DFT results

DFT (LDA) gives the (10$\bar{1}$0) surface plane of rhombohedral ScCaSe$_2$ in R$\bar{3}$m, #166 (6.8 Å film) a work function of 3.75 eV.
vdW-DF2 gives a (001) thin film of ZnZr$_2$Mg$_2$ (about 10 Å thick (on the ordered crystal's own axes)) a work function of 3.17 eV.